an As vacancy near the interface of HfO2 on In-terminated InAs(001), 8.1 Å into the InAs from interface 1, the upper cation-terminated (001) face of InAs against HfO2, at a site bonded to 4 In
functional: r²SCAN
remark: one site in one model; one charge is only metastable; includes a wider rearrangement of the stack; not converged with the cell's size; the same calculation in HSE06 missed its lab check
transition level above valence band of InAs (-1/-3): 0.84 eV
transition level above valence band of InAs (-2/-3): 0.77 eV

In dangling bond (backed by two As and two O) with Si in place of the In near the interface of Al2O3 on In-terminated InAs(001), depth 1.0 Å in InAs from interface 1, upper cation-terminated InAs(001)/Al$_2$O$_3$ interface
functional: HISS
remark: one site in one model; one charge is only metastable; the defect moves or rebonds away from this site; the same calculation in HSE06 missed its lab check
transition level above valence band of InAs (+2/0): 1.06 eV
transition level above valence band of InAs (+1/0): 0.89 eV